DFT results

We ran DFT-PBEsol on a (001) superlattice of perovskite BaTiO3 and BaZrO3 (2 and 2 cation planes in turn, stress-free, space group Pnc2) (remark: not checked against measurements) and found that its lowest Γ-point optical phonon frequency (40-atom cell, no LO-TO splitting) is 65 cm⁻¹ and its highest zone-centre optical phonon frequency in the 40-atom cell without LO-TO splitting is 804 cm⁻¹. We ran DFT-PBEsol on the anatase polymorph of TiO2 with 1 Zn and 2 Sb incorporated substitutionally at Ti sites for every 16 formula units (space group C2, fully optimized lattice, most stable atomic arrangement found) (remark: not checked against measurements) and found that its lowest Γ-point optical phonon frequency (48-atom cell, no LO-TO splitting) is 64 cm⁻¹ and its highest zone-centre optical phonon frequency in the 48-atom cell without LO-TO splitting is 838 cm⁻¹. When perovskite-phase KTaO3 ((111) film at 0% biaxial strain, space group Pm-3m) is calculated with DFT-PBEsol (remark: not checked against measurements), the lowest Γ-point optical phonon frequency (20-atom cell, no LO-TO splitting) is 56 cm⁻¹ and the highest zone-centre optical phonon frequency in the 20-atom cell without LO-TO splitting is 921 cm⁻¹. We ran DFT-PBEsol on perovskite SrTiO3 with 1 In for Ti and 1 Nb for Ti in 8 formula units (lowest arrangement found, stress-free, space group P1) (remark: not checked against measurements) and found that its lowest Γ-point optical phonon frequency (40-atom cell, no LO-TO splitting) is 41 cm⁻¹ and its highest zone-centre optical phonon frequency in the 40-atom cell without LO-TO splitting is 822 cm⁻¹.